Calculated properties

## polar o-HfO2 with 3.12% of the cations replaced by Sr and 1.56% of the O sites left vacant as compensation, (001) film at +2% biaxial strain, one quasi-random Hf31SrO63 cell, uniform polarization reversal with the polar and spacer layers swapping roles
HSE06 on r2SCAN+rVV10 geometries results
remark: not checked against measurements; the path passes a structure below both polar states; may be too low, as this method's own top may lie elsewhere
switching barrier: 14.1 meV per formula unit

## polar orthorhombic (Pca21) ZrO2 with Al on 3.12% of the cation sites and H on 1.56% of the anion sites, stress-free, one quasi-random Zr31AlO63H cell, uniform polarization reversal with oxygen crossing the cation planes, through Pbcm
r2SCAN meta-GGA results
remark: not checked against measurements
switching barrier: 143.2 meV per formula unit
energy of the reversed state relative to the start, with the dopants left in place: 15.1 meV per formula unit
spontaneous polarization (half the charge switched along c): 71.3 μC/cm²

## AlN (wurtzite), Be content 4.17% and Zr content 4.17% of cation sites, stress-free, one quasi-random Al44Be2Zr2N48 cell, lowest unconstrained path found for polarization reversal in 48 formula units
DFT (PBEsol) results
remark: not checked against measurements
switching barrier: 80.3 meV per formula unit

## vacancy-compensated HfO2:Sr (space group Pca21, 6.25 at.% Sr on a cation basis, 3.12% of O sites empty, dopants filling neighboring cation planes ⊥ c in turn), stress-free, Hf30Sr2O62 cell, lowest unconstrained path found for polarization reversal in 32 formula units
DFT-LDA results
remark: not checked against measurements
switching barrier: 49.9 meV per formula unit